DFT results

| crystal | symmetry | system | theory | result |
|---|---|---|---|---|
| tetragonal Ca4PSbO | I4mm, #107 | +1.6% biaxial strain in the (001) plane, other dimensions held | PBE+D3(BJ) | harmonic average of the effective mass of holes over crystal directions 0.325 m_0; strain energy per atom 5.329 meV per atom; average in-plane stress (σxx + σyy)/2 (tensile > 0) 2.180 GPa |
| Hf3CN2 | C2/m | - | GGA-PBEsol | volume 11.7 Å^3/atom |